| compound | case | theory | remark | Bader charge on O in the ground state [e] | final-state Bader charge of O, including the core-hole charge [e] | ΔN_Bader of the adsorbate (core-hole state minus ground state, overestimates charge transfer) |
|---|---|---|---|---|---|---|
| pristine monoclinic HfO2(001) | O atom (in C5HF6O2; bonded to C, and to 2 Hf of the surface) of reacted hexafluoroacetylacetone (enol) (split into C5HF6O2 (on Hf and O) and H (on O)), adsorbed at an areal density of 0.95/nm² | r²SCAN on r²SCAN+rVV10 geometries | the surface is metastable, as it has a lower form; other products may be lower | -1.26 | -0.74 | 0.31 |